{"compound": "hexagonal ScAgO₃", "space_group": "#185", "method": "DFT (PBE)", "ρ [g/cc]": 5.271, "nearest-neighbor distance averaged over all atoms [Å]": 2.064, "cell parameter a [Å]": 6.204, "lattice constant c [Å]": 11.39, "⟨d⟩ from the Sc site to its 7 NNs [Å]": 2.235}
{"compound": "tetragonal CaCdO₂", "space_group": "#123", "method": "DFT (PBEsol)", "ρ [g/cc]": 5.383, "nearest-neighbor distance averaged over all atoms [Å]": 2.256, "cell parameter a [Å]": 4.253, "lattice constant c [Å]": 3.146, "⟨d⟩ from the Cd site to its 4 NNs [Å]": 2.127}
{"compound": "monoclinic CuScCl₄", "space_group": "#10", "method": "PBE+D3(BJ)", "ρ [g/cc]": 3.115, "nearest-neighbor distance averaged over all atoms [Å]": 2.477, "cell parameter a [Å]": 5.861, "b-axis lattice constant [Å]": 3.626, "lattice constant c [Å]": 6.299, "conventional unit cell angle β [deg]": 94.52}
{"compound": "hexagonal ScTi₆Ta", "space_group": "#187", "method": "DFT (PBEsol)", "ρ [g/cc]": 6.091, "nearest-neighbor distance averaged over all atoms [Å]": 2.866, "cell parameter a [Å]": 5.885, "lattice constant c [Å]": 4.664, "⟨d⟩ from the Ta site to its 12 NNs [Å]": 2.913}
{"compound": "monoclinic ordered Y₃Sc₀.₅Al₀.₅N₄", "space_group": "#12", "method": "DFT (PBEsol)", "ρ [g/cc]": 5.642, "nearest-neighbor distance averaged over all atoms [Å]": 2.337, "cell parameter a [Å]": 21.84, "b-axis lattice constant [Å]": 3.340, "lattice constant c [Å]": 5.816, "conventional unit cell angle β [deg]": 95.45}
{"compound": "R8 tin", "method": "DFT (PBEsol)", "ρ [g/cc]": 6.530, "nearest-neighbor distance averaged over all atoms [Å]": 2.851, "cell parameter a [Å]": 11.29, "lattice constant c [Å]": 6.565, "smallest separation between any tin atom and another atom [Å]": 2.851, "measured": "Sn (white tin, I41/amd): density = 7.29 g/cm³ (288 K)"}
{"compound": "SrBaHfTiO6", "space_group": "P4/mmm", "method": "DFT (r2SCAN)", "ρ [g/cc]": 6.834, "nearest-neighbor distance averaged over all atoms [Å]": 2.162, "cell parameter a [Å]": 4.062, "lattice constant c [Å]": 16.12, "⟨d⟩ from the Ti site to its 6 NNs [Å]": 2.002}
{"compound": "rhombohedral AlInO₃", "space_group": "#167", "method": "DFT (r2SCAN)", "ρ [g/cc]": 6.357, "nearest-neighbor distance averaged over all atoms [Å]": 1.940, "cell parameter a [Å]": 5.172, "lattice constant c [Å]": 12.84, "⟨d⟩ from the Al site to its 6 NNs [Å]": 1.909}
{"compound": "hexagonal titanium mononitride", "space_group": "#194", "method": "DFT (LDA)", "ρ [g/cc]": 5.471, "nearest-neighbor distance averaged over all atoms [Å]": 2.104, "cell parameter a [Å]": 2.883, "lattice constant c [Å]": 10.44, "⟨d⟩ from the Ti site to its 6 NNs [Å]": 2.115, "measured": "TiN (cubic, Fm-3m): density = 5.4 g/cm³ (293 K)"}
{"compound": "orthorhombic PbVCSn", "space_group": "#25", "method": "DFT (PBE)", "ρ [g/cc]": 7.039, "nearest-neighbor distance averaged over all atoms [Å]": 2.253, "cell parameter a [Å]": 3.185, "b-axis lattice constant [Å]": 3.349, "lattice constant c [Å]": 8.602, "⟨d⟩ from the Pb site to its 2 NNs [Å]": 2.973}
{"compound": "cubic ZnSn₃Te₄", "space_group": "#221", "method": "DFT (PBE)", "ρ [g/cc]": 6.284, "nearest-neighbor distance averaged over all atoms [Å]": 3.134, "cell parameter a [Å]": 6.268, "⟨d⟩ from the Zn site to its 6 NNs [Å]": 3.134}
{"compound": "PbGeSeTe", "space_group": "R3m", "method": "DFT (PBEsol)", "ρ [g/cc]": 7.400, "nearest-neighbor distance averaged over all atoms [Å]": 2.912, "cell parameter a [Å]": 4.226, "lattice constant c [Å]": 21.17, "⟨d⟩ from the Pb site to its 3 NNs [Å]": 2.947}